Formula & System & Method & Remark & CBM depth below vacuum [eV] \\
\hline
GaSe & sheet & r2SCAN+D3(BJ) & - & 3.50 \\
ScBiSb$_2$Te$_6$ & sheet, +0.5% biaxial strain in its plane & r2SCAN & doubtful & 3.97 \\
VCrCl6 & sheet, -1% uniaxial strain in its plane, at right angles to a shortest lattice vector & PBEsol & - & 5.75 \\
GaAsP$_2$ & sheet, +1.5% uniaxial strain along a shortest lattice vector, other dimensions held & WC & doubtful & 5.36 \\
GaTe & sheet, on the lattice of GaSe & PBEsol & - & 3.66 \\
WTe2 & sheet, +0.8% uniaxial strain in its plane, at right angles to a shortest lattice vector & PW91 & - & 3.77 \\
Zr2P2ClBr & sheet & HSE06 & doubtful: the step to a band edge, which was taken from another method's bands, may not hold here & 3.63 \\
HfNI & sheet, -1% biaxial strain in its plane & PBEsol & - & 4.00 \\
AgBr & sheet & r2SCAN & - & 4.47 \\
GeSb$_2$Se$_2$Te$_2$ & sheet & rev-vdW-DF2 & - & 4.82 \\
SnSSe & sheet & PBE & - & 5.84 \\
ordered HfTe$_{1.5}$S$_{1.5}$ & sheet, +3% biaxial strain in its plane & r2SCAN & doubtful & 4.47 \\
BiSbBr$_6$ & sheet & PBE+D3(BJ) & - & 4.19 \\
Sb$_2$Se$_3$ & sheet & PBEsol & - & 4.93 \\
Li$_4$OI$_2$ & sheet & LDA & - & 1.93 \\
MoTe$_2$ & sheet & PBE0@PBE & - & 3.04 \\